Within HSE06, RbLaPtO3 in C2/m is found to have a calculated band gap of 2.23 eV.
Within HSE06, TiF4 in P2_1/c is found to have a calculated band gap of 6.85 eV.
CaGa2SiN4 in I-42m was studied in HSE06, where its calculated band gap equals 3.11 eV.
Within HSE06, alpha-MnCl2·4H2O is found to have a calculated band gap of 5.35 eV.
Within r²SCAN+rVV10, C8H12FNO4S in P-1 is found to have a calculated band gap of 3.56 eV.
Within HSE06, Rh2CrSi in I4/mmm is found to have a calculated band gap of 0.00 eV.
K2ThCl8 in C2/m was studied in HSE06, where its calculated band gap equals 4.42 eV.
TaNbAuC in R3m was studied in r2SCAN, where its calculated band gap equals 0.00 eV.
Within HSE06, YMnRuC2 in I-4m2 is found to have a calculated band gap of 0.00 eV.
CsCrTeO6 in P312 was studied in HSE06, where its calculated band gap equals 2.67 eV.
LiCePa2Se4 in P2/m was studied in HSE06, where its calculated band gap equals 0.00 eV.
Sr2Pt in C2/m was studied in r²SCAN+rVV10, where its calculated band gap equals 0.00 eV.
BaIn2As2 in P2_1/m was studied in HSE06, where its calculated band gap equals 0.60 eV.
Within HSE06, GeAsS in Pnna is found to have a calculated band gap of 2.59 eV.
Within HSE06, Cs6MoP4 in P6_3mc is found to have a calculated band gap of 1.01 eV.
Zn2Mn3O8 in P6_3mc was studied in HSE06, where its calculated band gap equals 2.83 eV.